According to r²SCAN, NaZr2Nb2Ge2O (P4/nmm) has a crystallographic density D_x of 6.35 g/cm^3, a signed distance to the hull of all other phases (positive above) of 120 meV/atom, an E_coh of 5.61 eV atom⁻¹ and a D(E_F) of 0.35 per eV per atom. According to HSE, double perovskite La2MgO6Pt has a theoretical electronic band gap of 4.0 eV. According to r²SCAN, rhombohedral Li2N4Zr3(0001) (R-3m) has an electron work function of 2.4 eV. At the r²SCAN level, hexagonal Ba5I2O9Ta2 (P63/mmc) shows a volume per atom of 23 Å3/atom. According to r²SCAN, monoclinic Cr2Mg6O24RhV9 (C2/m) has a net magnetization of 0.3 μ_B/atom. At the r²SCAN level, a neutral nitrogen vacancy (V_N) in orthorhombic BaHfN2 (Pna21) shows a change in net magnetic moment per vacancy of 1 μ_B. At the BEEF-vdW level, Tb6Mg23 (Fm-3m) shows a formation energy of 0.0 eV atom⁻¹. According to r²SCAN, monoclinic B4Nb3ReVW(111) (Pm) has a surface energy of 3.3 J m⁻². At the r²SCAN level, orthorhombic Ba3Mg4Si4 (Immm) shows a bulk modulus of 46 GPa. At the r²SCAN level, orthorhombic Ca3Cu3Hf8SrTe6Y2 (Cmmm) shows a volume per atom of 26 Å3/atom. At the r²SCAN level, Co3SbTe2 (Cmcm) shows a formation energy of 0.0 eV atom⁻¹. At the r2SCAN+rVV10 level, trigonal Cu9Li17NaSn9 (P3m1) shows a crystallographic density D_x of 5.32 g/cm^3, a signed distance to the hull of all other phases (positive above) of 21 meV/atom, an E_coh of 3.00 eV atom⁻¹ and a D(E_F) of 0.26 per eV per atom. At the r2SCAN+U level, rhombohedral AlNdO3 (R-3c) (remark: 4f moments left out) shows a net magnetization of 0.0 μ_B/atom. According to HSE, hexagonal CuGeSc (P-62m) has a formation energy of -0.7 eV atom⁻¹. When Cu2HgSnTe4 (tetragonal, I-42m) is measured, the density is 6.81 g/cm³ (calculated from lattice parameters, X-ray diffraction). At the r2SCAN+rVV10 level, orthorhombic Cu2HgSnTe4 (Cmcm) shows a crystallographic density D_x of 6.34 g/cm^3, a signed distance to the hull of all other phases (positive above) of 70 meV/atom, an E_coh of 2.91 eV atom⁻¹ and a D(E_F) of 0.02 per eV per atom. According to r²SCAN, Ru2TaIn (Fm-3m) has a crystallographic density D_x of 13.05 g/cm^3, a signed distance to the hull of all other phases (positive above) of -80 meV/atom and an E_coh of 6.15 eV atom⁻¹.